Computed values

We ran DFT (r2SCAN) on CdSe [F-43m] ([110] tensile deformation with full transverse and shear relaxation) (remark: not checked against measurements) and found that its engineering tensile strain at the peak stress is 20 %.
We ran r2SCAN with a full core hole on an O atom (of a hydroxyl; neighbours Zn at 2.04 Å (which has 4 O), Zn at 2.07 Å (4 O), In at 2.31 Å (6 O); H at 1.005 Å; 1.01 Å from the defect) at interstitial H (charge +1; as a hydroxyl; nearest metals Zn at 2.2 Å, Zn at 2.5 Å, In at 2.7 Å, In at 2.8 Å and Zn at 2.8 Å) in amorphous In-Zn oxide (In:Zn = 1:3) (remark: such values missed their lab check; a learned potential made the glass) and found that its shift of the onset of the O K-edge absorption (relative to the same atom without the defect) is 1.59 eV and its shift of the centroid of the O K-edge absorption (relative to the same atom without the defect) is 0.83 eV.
When the wurtzite polymorph of Al0.67Sc0.33N with As substituting for 8.33 of every 100 anions (relaxed lattice parameters and positions (zero stress), one Al32Sc16N44As4 SQS, no configurational averaging) is calculated with r2SCAN+rVV10, the volume per cation site is 24.48 Å³, the c/a ratio is 1.543 and the mean internal parameter u is 0.3934.
When the Ge_In-Zn_In associate in bixbyite In2O3 (charge 0, on the In site with 6 O at 2.18 Å and the In site with 6 O at 2.13 to 2.23 Å, atom: Ge with 6 O at 1.88 to 2.00 Å, part of the defect) is calculated with PBEsol ΔSCF on r2SCAN geometries (remark: such values missed their lab check), the core-level Ge 2p binding-energy shift (relative to Ge on In's site at charge +1) is -0.49 eV.